DFT results

1. C8MoSi3Ta4 (#156): PET-OMat-S (machine-learned potential) bulk elastic modulus 192 GPa
2. Ag2BPd6 (#225): MACE-MPA-0 (machine-learned potential) bulk elastic modulus 126 GPa
3. Pb3Se4Sn (#65): PBEsol bulk elastic modulus 54 GPa
4. Fe2MnNi5 (#65): MEAM (force field) bulk elastic modulus 178 GPa